compound  space group  case  theory  remark  result
wurtzite GaN alloyed with Mg and Zr at 16.7% and 16.7% of the cation sites, respectively  -  (0001) epitaxial film, biaxial strain of +2%, alloy modelled by one Ga32Mg8Zr8N48 SQS, spatially uniform P reversal passing through hexagonal BN-like layers  r2SCAN+rVV10  -  cell volume per cation at the saddle point 23.11 Å³; c/a ratio in the transition-state geometry 1.416; calculated VBM–CBM gap (at the transition state) 1.65 eV
GaAs (gallium(III) arsenide)  -  H interstitial defect neighboring a Si substitutional on Ga (H(i)–Si(Ga)), charge +1, spin 1/2, about C3v symmetry, nucleus: Si with 1 H at 1.54 Å and 3 As at 2.36 Å, part of the defect, 3.4 Å from the atom with the most spin  r2SCAN on HSE06 geometries  this charge is never the stable one  local spin population from Voronoi analysis 0.138 electrons
(0001) surface of β-Si3N4 bearing 6.0 NH2 and 6.0 NH per square nanometer  -  band of the scissor of NH2 bonded to Si (3 modes per cell) at the reacting site before the step N-H* + RuCp2 → N-Ru(C5H5)* + CpH, computational cell 1.5 nm² in area  GGA-PBEsol  not checked against measurements; rough, from few k-points  per-cell infrared absorption intensity summed over x and y in the surface plane 29 km/mol
protolytic elimination of CH4 from In(CH3)2Cl + HCl to form In(CH3)Cl2 in the gas phase  -  -  PW6B95-D3(BJ)//ωB97X-D3(BJ)  the same calculation in ωB97M-V missed its lab check on activation energies  ΔH‡(298 K) relative to separated reactants on the singlet surface 34.7 kJ mol⁻¹
transition state of neutral hydrolysis of the V-O bond in VO(OH)2-OVO(OH)2 (V2O5 cluster) in aqueous solution  -  3 further explicit waters, in pure water, hydrolysis; at this point: V-O breaks  ωB97M-V/SMD//B3LYP-D4  -  Wiberg bond index of the V–O bond to the leaving group 0.07
4H-carborundum  -  S substitutional on C neighboring a Mg substitutional on Si (SC–MgSi), 4H polytype, charge +1, spin 1/2, on the quasi-cubic site of C and the quasi-cubic site of Si, about C1 symmetry, nucleus: Si with 4 C at 1.87 to 1.91 Å, 1.87 Å from the atom with the most spin  r2SCAN on HSE06 geometries  the isotropic part lacks core polarization  isotropic part of the ²⁹Si hyperfine tensor 22.6 MHz; anisotropic ²⁹Si hyperfine constant b (A∥ = a + 2b) 0.28 MHz
amorphous In-Ga oxide (In:Ga = 1:1)  -  In atom (bonded to 6 O; 2.91 Å from the defect) at interstitial H (charge +1; as a hydroxyl; nearest metals Ga at 2.4 Å, Ga at 2.4 Å, In at 2.8 Å, In at 2.9 Å and Ga at 3.0 Å)  LAK on r2SCAN geometries  such values missed their lab check, which had only other elements; a learned potential made the glass; includes a lasting rearrangement of the glass  ¹¹⁵In quadrupolar coupling constant C_Q 38 MHz
amorphous HfO2 with 6.7 F atoms/nm²  -  F atom (bonded to C; one of 2 alike) of intact adsorbed CHF3, adsorbate coverage of 0.84 per nm²  r2SCAN ΔSCF on r2SCAN+rVV10 geometries  its lab check passed, but had no case like this; one small patch, and a learned potential made the glass; the surface is metastable, as it has a lower form  F 1s core ionization energy (relative to the vacuum level of the surface with no adsorbate, calibrated using one experimental peak) 694.51 eV
non-crystalline In–Ga–Zn oxide with [In]:[Ga]:[Zn] = 2:1:1  -  O atom (neighbours Zn at 1.95 Å (which has 4 O), In at 2.16 Å (6 O), In at 2.18 Å (6 O), In at 2.24 Å (5 O)), defect-free, melt-quenched sample 6, broadened by 1 eV, energy scale aligned to the experimental peak of ZnO  LAK with a full core hole on r2SCAN geometries  not checked against measurements; a learned potential made the glass  O K-edge XAS peak cross-section (1st of 4 peaks) 0.90 Mb; O K-edge XAS intensity at the top of peak 2 of 4 (as a cross section) 0.81 Mb; O K-edge absorption cross section at the 3rd of 4 peaks 0.66 Mb; O K-edge NEXAFS peak height (absolute cross section, 4th of 4 peaks) 0.35 Mb
Nb_4/AlN(10-10) (clean surface)  -  unreacted on the surface  rev-vdW-DF2  the same calculation in r2SCAN+rVV10 missed its lab check; the flat form isn't level  energy of the heaped or upright form relative to the flat-lying form 0.88 eV
an extra Ir atom in amorphous Al2SiO5  -  charge 0, mean over cells' lowest sites  r²SCAN  not checked against measurements; a learned potential made the glass  E_sol vs. bulk Ir 3.95 eV; solution energy relative to a free Ir atom -3.16 eV
reaction Ru(C6H6)(tmm)* → Ru(tmm)* + C6H6* on Ru(0001) precovered with 7.5 NH per nm²  -  1.59 nm² cell, tmm: trimethylenemethane  harmonic transition-state theory on rev-vdW-DF2  this method missed its lab check on clean surfaces' barriers; the layer has a lower arrangement that the search missed; the path may rise further; only an estimate, as no saddle converged; may be too fast, as any rise to the separated fragments isn't counted  decadic logarithm of the forward rate coefficient in s⁻¹ at 200 °C 1.9; decadic logarithm of the forward rate coefficient in s⁻¹ at 300 °C 3.8; decadic logarithm of the forward rate coefficient in s⁻¹ at 400 °C 5.1
α-AlF3(01-12) at its sixfold site  -  reaction Al(PMe3)* + PMe3(g) → Al(PMe3)2* at a top Al atom (originally bonded to 6 F), 1.92 nm² cell  r2SCAN+rVV10  not checked against measurements; a state may be metastable  reaction energy of the ligand's uptake 0.68 eV
otherwise H-passivated (111) surface of Si  -  band of the Si-Si stretch of SiH2 bonded to Cl and Si (mixed with the motion of the slab's own bonds; one mode per cell) at the reacting site after the step SiH2Cl2(g) → SiH2Cl* + Cl* (at two neighbouring top atoms (bare Si and bare Si)), computational cell 1.2 nm² in area  GGA-PBEsol  the product may have lower forms; less sure, as it couples to atoms that were held  ν̃_harm 434 cm⁻¹
gaseous RuH(iPr-amd)(CO)2⁺  -  cation of: dicarbonyl(N,N'-diisopropylacetamidinato)hydridoruthenium  ωB97M-V//ωB97X-D3(BJ)  -  spin multiplicity of the ground state 2
single Sb adatom on monolayer WSe2  -  -  r2SCAN+rVV10  not checked against measurements  adsorption energy relative to the free atom (negative = bound) -0.251 eV
Ti3SiC2 (titanium silicocarbide)  P6_3/mmc  Re substitutional on Ti (ReTi), most stable of the symmetry-inequivalent sites  RPBE on r2SCAN geometries  not checked against measurements  heat of solution of rhenium (references: bulk Re and bulk Ti) 1.51 eV
amorphous indium zinc oxide with an atomic In:Zn ratio of 2:1  -  O atom (bonded to 3 In; 1.61 Å from the defect) at interstitial H (charge +1; as a hydroxyl; nearest metals In at 2.6 Å, In at 2.7 Å, In at 2.8 Å, In at 2.9 Å and In at 3.0 Å)  r²SCAN  such values missed their lab check; a learned potential made the glass  NQCC C_Q for ¹⁷O -4.63 MHz; quadrupolar asymmetry 0.65
H-covered Ge(111) with one adatom bound to each topmost Ge  -  etch step (*Ge)GeF3 + HF(g) + H2O(g) → *GeH + GeF4(g) + H2O(g) (HF breaking the last Ge-Ge back bond, with H2O as the proton's relay; once the site has reacted with 2 HF), simulation box with 1.25 nm² in-plane area  HSE06-D3(BJ)//r2SCAN+rVV10  its k-points omit Γ, so the gap may be too wide; may include the relief of strain in an etched pit; other bonds change too; the product probably lies well above its usual form  calculated band gap E_g of the thin slab after reaction (surface states included, any gas-phase product removed) 1.79 eV; E_HOMO − E_vac of the slab (after the step, any gaseous product desorbed) -4.84 eV; E_LUMO of the reacted slab (E_vac = 0, any gas product removed) -3.05 eV
SiH2I2 adsorbed on Si-terminated MnP-type RhSi(011) (axes b < a < c) precovered with 4.4 CH2CHCH2 per nm²  -  1.58 nm² cell  RPBE//rev-vdW-DF2  the same calculation in rev-vdW-DF2 missed its lab check on clean surfaces  adsorption energy, with more negative values meaning stronger binding 0.25 eV
amorphous Ga-Zn oxide (Ga:Zn = 1:1)  -  O atom (of a hydroxyl; neighbours Zn at 1.96 Å (which has 4 O), Zn at 2.04 Å (4 O), Zn at 2.12 Å (4 O); H at 0.979 Å; 0.98 Å from the defect) at interstitial H (charge +1; as a hydroxyl; nearest metals Zn at 2.4 Å, Zn at 2.4 Å, Zn at 2.6 Å, Ga at 2.7 Å and Zn at 2.7 Å), 1 eV broadening, energy scale calibrated to ZnO's measured peak  LAK with a full core hole on r2SCAN geometries  such values missed their lab check; a learned potential made the glass; includes a lasting rearrangement of the glass  O K-edge absorption threshold (taken at a cross-section of 0.25 Mb) 534.02 eV; O K-edge absorption centroid position in the 528–548 eV window 539.35 eV; 1st peak energy in O K-XANES (of 3 peaks) 536.5 eV; hν at the 2nd of 3 O K-edge absorption maxima 538.2 eV; energy of the 3rd of 3 peaks in the O K-edge XAS spectrum 543.3 eV
single Hf adatom on bare W-terminated WC(0001)  -  -  transition-state theory on RPBE with r2SCAN+rVV10's prefactor  the same calculation in r2SCAN+rVV10 missed its lab check on barriers  single-path hopping rate in the most favourable direction at 25 °C 2.3e+09 s⁻¹; single-path hopping rate in the most favourable direction at 100 °C 8.3e+09 s⁻¹; single-path hopping rate in the most favourable direction at 250 °C 3.7e+10 s⁻¹
HfZrO4  Pc  Al on Zr's site next to Al on Zr's site, polar orthorhombic phase, Hf and Zr in alternate (001) planes, charge -1, spin 1/2, about C1 symmetry, nucleus: Hf with 7 O at 2.03 to 2.32 Å, 2.21 Å from the atom with the most spin  HSE  this charge is never the stable one; the isotropic part lacks core polarization  ¹⁷⁷Hf isotropic hyperfine parameter a_iso -11.7 MHz; axial part (A∥ − A_iso)/2 of the ¹⁷⁷Hf hyperfine tensor -0.39 MHz
an extra Ca atom in silicon-rich hydrogenated amorphous silicon nitride (SiN:H) with 13% H  -  charge +2, mean over cells' lowest sites  r²SCAN  this method missed its lab check; the glass is a bond-switching model  shortest Ca–X distance (X = any atom) 2.30 Å